formula	case	theory	mean Bader charge of Tm [e]	mean Bader charge of Zr [e]	mean Bader charge of O [e]
tetragonal (P42/nmc) ZrO2 with Tm on 6.25% of the cation sites and compensating vacancies on 1.56% of the O sites	stress-free, one quasi-random Zr30Tm2O63 cell	r²SCAN+rVV10	2.23	2.69	-1.35